A C interstitial in RhSi in Pnma (CH4 and H2 partial pressures of 1 bar each, compound formation neglected) was studied in RPBE on rescaled r2SCAN geometries (remark: not checked against measurements), where its common logarithm of the equilibrium C-to-host atom ratio in solid solution at 100 °C equals -51.2, its common logarithm of the equilibrium C-to-host atom ratio in solid solution at 400 °C equals -26.1 and its common logarithm of the equilibrium C-to-host atom ratio in solid solution at 800 °C equals -14.1.